First-principles data

Q: What does DFT-r2SCAN give for an iridium-for-strontium substitution (Ir(Sr)) in distrontium copper trioxide (Immm) (1 in every 10 substituted)?
A: The N(E) within ~0.4 eV of EF is 0.263 states/eV per atom.

Task: estimate the optB88-vdW result for Fe substituting for Sn in NbSnS2Se2 (P-3m1) (1 in 4).
Answer: N(E) within ~0.4 eV of EF 0.485 states/eV per atom and largest atomic spin magnetic moment 1.385 μB

Task: estimate the BEEF-vdW result for the Mo-Pt-Ga compound Mo6PtGa (Pm-3).
Answer: N(E) within ~0.4 eV of EF 0.738 states/eV per atom

Task: estimate the DFT-PBEsol result for a neutral vacancy on the aluminum sublattice (V(Al)) (next to 8 Al and 4 Mo) in Mo-Ru-Al compound Mo2RuAl5 (P4/mmm) (simulation box of 32 atoms).
Answer: N(E) within ~0.4 eV of EF 0.739 states/eV per atom